LAK on r2SCAN geometries gives a Ga atom (neighbours O at 1.85, 1.87 and 1.92 Å; nearest metal Zn at 3.12 Å; 1.91 Å from the defect) with the most spin in its sphere at an O vacancy holding one H (charge 0; as H on metal; the missing O was bonded to 2 Ga and 1 Zn; nearest metals Zn at 1.8 Å, Ga at 1.9 Å, Ga at 1.9 Å, Zn at 3.2 Å and In at 3.3 Å) in amorphous InGaZnO<sub>4</sub> (a-InGaZnO<sub>4</sub>) (remark: a learned potential made the glass; it may ionize in a larger cell; this form is never the stable one in HSE06) an integrated s spin density within the atom's PAW sphere of 0.171 electrons, a p-orbital spin population in the atom's PAW sphere of 0.125 electrons and a spin-up minus spin-down d occupation in the atom's PAW sphere of -0.001 electrons.